## tetragonal Pb<sub>2</sub>Ca<sub>2</sub>SbBiSe (I4mm)
r2SCAN results
formation energy: -0.71 eV per atom